| formula | symmetry | system | method | remark | result |
|---|---|---|---|---|---|
| hexagonal Ru5Pt | P-6m2 | +1.5% biaxial strain in the (0001) plane, other dimensions held | PET-OMAD-S (machine-learned potential) | - | E_strain 12.72 meV atom⁻¹; average in-plane normal stress (+ tensile, − compressive) 9.697 GPa |
| rhombohedral ordered In0.5Al1.5O3 | R3 | +1.6% biaxial strain in the (0001) plane | PBEsol | - | E_strain 7.091 meV atom⁻¹; average in-plane normal stress (+ tensile, − compressive) 7.615 GPa |
| rock-salt AgCl | Fm-3m | +4.5% shear strain between [001] and [110] | MACE-MPA-0 (machine-learned potential) | - | E_strain 0.843 meV atom⁻¹; tangential stress 0.271 GPa |
| rhombohedral Ga7P4As3 | R3 | +0.5% biaxial strain in the (0001) plane | GFN1-xTB (tight binding) | - | E_strain 0.453 meV atom⁻¹; average in-plane normal stress (+ tensile, − compressive) 0.638 GPa |
| Ag2InGaS4 | I-4 | -2.4% uniaxial strain along [001], other dimensions held | PBE+D3(BJ) | - | E_strain 2.995 meV atom⁻¹; σ (uniaxial, tension positive) -1.796 GPa |
| tetragonal CuAgAl2Se4 | I-4 | -2% biaxial strain in the (001) plane | MACE-MPA-0+D3(BJ) (machine-learned potential) | - | E_strain 3.296 meV atom⁻¹; average in-plane normal stress (+ tensile, − compressive) -1.204 GPa |
| orthorhombic ordered AlP0.25As0.75 | Amm2 | +1.8% shear strain between [001] and [010] | PBEsol | - | E_strain 1.192 meV atom⁻¹; tangential stress 0.958 GPa |
| TiMn2 | P63/mmc | -3% uniaxial strain along [1-100] | PET-OMAD-S (machine-learned potential) | - | E_strain 5.205 meV atom⁻¹; σ (uniaxial, tension positive) -4.674 GPa |
| BiSbSe2Te | - | ultrathin sheet, -1% biaxial strain in its plane | r2SCAN | - | E_strain 1.678 meV atom⁻¹; average in-plane stress σ2D (+ tensile, − compressive) -0.902 N/m |
| orthorhombic Cd2ZnTe3 | Imm2 | +1.5% uniaxial strain along [001], other dimensions held | PBEsol | - | E_strain 1.297 meV atom⁻¹; σ (uniaxial, tension positive) 0.863 GPa |
| Zn2SeTe | R3m | +0.5% biaxial strain in the (0001) plane | Stillinger-Weber (force field) | - | E_strain 0.625 meV atom⁻¹; average in-plane normal stress (+ tensile, − compressive) 0.768 GPa |
| B27 TiSi | - | +3% uniaxial strain along [100] | PET-MAD-S 1.6 (machine-learned potential) | - | E_strain 7.027 meV atom⁻¹; σ (uniaxial, tension positive) 5.099 GPa |
| orthorhombic TiTaNi2Al4 | Pmm2 | +1.5% shear strain between [001] and [010] | revTPSS | doubtful: it includes the strain energy of another functional's geometry | E_strain 0.252 meV atom⁻¹ |
| orthorhombic CuSbS2 | Pnma | +3.6% shear strain between [100] and [001] | PBEsol | - | E_strain 2.233 meV atom⁻¹; tangential stress 0.990 GPa |
| monoclinic ordered W0.75Mo0.25Si2 | C2/m | -1.5% biaxial strain in the (010) plane | PET-OMat-S (machine-learned potential) | - | E_strain 10.58 meV atom⁻¹; average in-plane normal stress (+ tensile, − compressive) -8.595 GPa |
| rutile SnO2 | P42/mnm | -0.75% biaxial strain in the (110) plane | PET-MAD-S 1.6+D3(BJ) (machine-learned potential) | - | E_strain 2.467 meV atom⁻¹; average in-plane normal stress (+ tensile, − compressive) -4.362 GPa |
| Cd4SSeTe2 | Pm | -1.5% biaxial strain in the (001) plane | PET-OMat-S (machine-learned potential) | - | E_strain 2.737 meV atom⁻¹; average in-plane normal stress (+ tensile, − compressive) -0.914 GPa |
| cubic LaAlO3 | - | +1.5% uniaxial strain along [110] | PBE+D4 | - | E_strain 2.430 meV atom⁻¹; σ (uniaxial, tension positive) 4.989 GPa |
| trigonal CaBe2As2 | P-3m1 | +2% uniaxial strain along [0001] | PET-OMAD-S+D3(BJ) (machine-learned potential) | - | E_strain 2.725 meV atom⁻¹; σ (uniaxial, tension positive) 2.683 GPa |
| orthorhombic ordered NiGe0.5Si0.5 | Pmm2 | +2.4% uniaxial strain along [100], other dimensions held | PET-OMat-S (machine-learned potential) | - | E_strain 3.435 meV atom⁻¹; σ (uniaxial, tension positive) 3.620 GPa |
| orthorhombic TiTa | Cmmm | -1.6% uniaxial strain along [100] | EAM (force field) | - | E_strain 0.931 meV atom⁻¹; σ (uniaxial, tension positive) -1.020 GPa |
| tetragonal ordered Ga0.125Al0.875As | P-4m2 | +1% biaxial strain in the (001) plane | GFN1-xTB (tight binding) | - | E_strain 1.017 meV atom⁻¹; average in-plane normal stress (+ tensile, − compressive) 0.733 GPa |
| orthorhombic CoFe | Cmmm | +4.5% uniaxial strain along [100], other dimensions held | PBEsol | doubtful | E_strain 16.26 meV atom⁻¹ |
| tetragonal InTe | I4/mcm | -2.25% uniaxial strain along [110], other dimensions held | PET-OMAD-S (machine-learned potential) | - | E_strain 2.089 meV atom⁻¹; σ (uniaxial, tension positive) -1.004 GPa |
| monoclinic LuGa3O6 | Cm | +1.2% biaxial strain in the (010) plane | SevenNet-0 (machine-learned potential) | - | E_strain 2.792 meV atom⁻¹; average in-plane normal stress (+ tensile, − compressive) 3.060 GPa |
| orthorhombic Au2AgSn | Amm2 | +4.5% uniaxial strain along [001], other dimensions held | MACE-MPA-0 (machine-learned potential) | - | E_strain 9.863 meV atom⁻¹; σ (uniaxial, tension positive) 3.239 GPa |
| orthorhombic InGaAlP3 | Imm2 | -1.5% biaxial strain in the (001) plane | GFN1-xTB (tight binding) | - | E_strain 3.151 meV atom⁻¹; average in-plane normal stress (+ tensile, − compressive) -1.481 GPa |
| brookite (TiO2) | - | -4.5% biaxial strain in the (001) plane | rigid-ion Morse (force field) | - | E_strain 57.27 meV atom⁻¹; average in-plane normal stress (+ tensile, − compressive) -19.68 GPa |
| trigonal ordered AlTe0.5Se0.25S0.25 | P3m1 | +1.5% biaxial strain in the (0001) plane | r²SCAN+D4 | - | E_strain 3.970 meV atom⁻¹; average in-plane normal stress (+ tensile, − compressive) 1.529 GPa |
| Zr3Cu | Pm-3m | -1.5% uniaxial strain along [111] | MEAM (force field) | - | E_strain 2.038 meV atom⁻¹; σ (uniaxial, tension positive) -2.156 GPa |
| diopside (CaMgSi2O6) | C2/c | +0.75% uniaxial strain along [010] | PET-OMat-S (machine-learned potential) | - | E_strain 0.253 meV atom⁻¹; σ (uniaxial, tension positive) 0.964 GPa |
| HfGeSi2O8 | I-4m2 | +2% biaxial strain in the (110) plane, other dimensions held | SevenNet-0 (machine-learned potential) | - | E_strain 11.05 meV atom⁻¹; average in-plane normal stress (+ tensile, − compressive) 8.223 GPa |